According to DFT (r2SCAN), AlAs₂O₆ (space group P6₃) has a net magnetic moment of 0.00 μB/atom.
At the r2SCAN+rVV10 level, Cs₂MgP₂S₆ (space group P2₁/c) shows a net magnetic moment of 0.00 μB/atom.
At the DFT (r2SCAN) level, NiIr₂Zn₂Ge₂ (space group P4/mmm) shows a net magnetic moment of 0.00 μB/atom.
According to r2SCAN+rVV10, Ba2La3Zn4 (space group I4/mmm) (remark: the magnetic order is undecided) has a net magnetic moment of 0.06 μB/atom.
According to hybrid DFT (HSE06), Sr4Pb4FeAl3V4O24 (space group P-43m) has a net magnetic moment of 0.00 μB/atom.
According to DFT (r2SCAN), Ca₃Pd₁₅Bi₂ (space group P6̄m2) has a net magnetic moment of 0.00 μB/atom.
According to DFT (r2SCAN), CaSc₈Pt₁₀ (space group I4/m) has a net magnetic moment of 0.00 μB/atom.
According to r2SCAN+rVV10, Ba₂PtGe₂Si (space group Pmm2) has a net magnetic moment of 0.00 μB/atom.
At the DFT (r2SCAN) level, Zr₂₄SbO₄₇ (space group P1) (remark: the magnetic order is undecided) shows a net magnetic moment of 0.01 μB/atom.
At the DFT (r2SCAN) level, Ni₂₁Pd₇B (space group R3̄) shows a net magnetic moment of 0.59 μB/atom.
At the DFT (r2SCAN) level, Ti₄NiAg₅ (space group P4/mmm) (remark: the magnetic order is undecided) shows a net magnetic moment of 0.00 μB/atom.
According to rev-vdW-DF2, MgCd₃Sb₈Si₂Br₁₆ (space group P3m1) has a net magnetic moment of 0.00 μB/atom.